Calculated properties

1. monoclinic V8Mn2Co intermetallic (space group C2/m): DFT-r2SCAN shortest V–Mn bond length 2.47 angstrom, closest V–V contact distance 2.49 angstrom, shortest V–Co bond length 2.50 angstrom
2. Ba2SnTaO6 (space group I4/m): DFT-r2SCAN ε2 at 3 eV excluding the intraband (Drude) term 0.51, ε2 at 5 eV excluding the intraband (Drude) term 0.90
3. NbMn2Al5 (space group I4/mmm): DFT-r2SCAN Re εr at 633 nm wavelength 3.1, imaginary part of the dielectric function at 633 nm 23
4. Ta3Mo4 (space group R-3m): DFT-r2SCAN (remark: metallic, and in good metals electrons carry most of the heat) Wiedemann–Franz estimate of κe at T = 300 K 140 W m-1 K-1, B/G 2.32, longitudinal wave velocity 5.39 km s⁻¹, transverse elastic wave velocity vt 2.82 km s⁻¹, mean acoustic wave velocity 3.16 km s⁻¹, ΘD 369 K, minimum lattice thermal conductivity 0.95 W m-1 K-1
5. orthorhombic radium lead fluoride Ra2PbF6 (space group Immm): DFT-r2SCAN ΔE(VB1–VB2) 1.14 eV
6. monoclinic calcium indium silicide Ca2In3Si2 (space group C2/m): DFT-r2SCAN ε2 at 3 eV excluding the intraband (Drude) term 13, ε2 at 5 eV excluding the intraband (Drude) term 5.3
7. Ba2Ag4Bi3Sb (space group P-4m2): r²SCAN+rVV10 plasma frequency 3.97 eV, √⟨v_F²⟩ 7.04 ×10⁵ m/s, product of electrical resistivity ρ and carrier mean free path λ 23.9 ×10⁻¹⁶ Ω m², smallest intraband plasma frequency 1.85 eV, largest principal plasma frequency 4.68 eV, ρ × λ (best axis) 17.6 ×10⁻¹⁶ Ω m²
8. tetragonal yttrium scandium zirconium antimonide YScZr2Sb2 (space group I4mm): DFT-r2SCAN enthalpy of formation -0.87 eV per atom
9. tetragonal cesium potassium calcium iodide CsKCaI4 (space group I4mm): DFT-HSE06 computed smallest valence-to-conduction band separation at the same k-point 4.82 eV, bandgap calculated with spin–orbit coupling (SOC) 4.47 eV, computed SOC-corrected minimum direct gap 4.50 eV
10. cubic molybdenum platinum copper nitride Mo3PtCuN (space group P2_13): DFT-r2SCAN zz component of the Mo electric-field-gradient tensor in its principal axis system 7.43 ×10²¹ V/m², molybdenum electric field gradient (EFG) asymmetry parameter 0.76, abs(CQ) for Mo 3.95 MHz, max. NQR freq. (Mo) 1.09 MHz, zz component of the Cu electric-field-gradient tensor in its principal axis system 1.78 ×10²¹ V/m², copper electric field gradient (EFG) asymmetry parameter 0.00
11. tetragonal Y2Pd3PtAl4 intermetallic (space group P-4m2): DFT-r2SCAN wavelength of the reflectance dip 400 nm, R_min at the reflectivity dip 27 %
12. triclinic MnNi6Ir2 intermetallic (space group P-1): DFT-r2SCAN ρλ figure of merit along the worst transport axis 14.9 ×10⁻¹⁶ Ω m², transport spin polarization Pt 34 %
13. hexagonal Cr2CAs (space group P6_3/mmc): DFT-r2SCAN DOS at EF 0.41 per eV per atom
14. tetragonal aluminum tantalum vanadium oxide AlTaVO6 (space group P4_2nm): r²SCAN+U Al 3p orbital occupancy per atom 0.6, VBM-referenced center of mass of the occupied Al 3p partial DOS -4.94 eV, Ta 5d orbital occupancy per atom 2.3, VBM-referenced center of mass of the occupied Ta 5d partial DOS -4.70 eV, V 3d orbital occupancy per atom 2.9, VBM-referenced center of mass of the occupied V 3d partial DOS -3.11 eV
15. monoclinic barium zinc gallium nitride Ba2ZnGaN (space group P2_1/m): r²SCAN+rVV10 net magnetic moment μ 0.00 μB per atom
16. tetragonal strontium chromium platinum germanide Sr2CrPt4Ge3 (space group P-4m2): DFT-r2SCAN largest magnetic moment from the spin density integrated over an atomic sphere 3.35 μ_B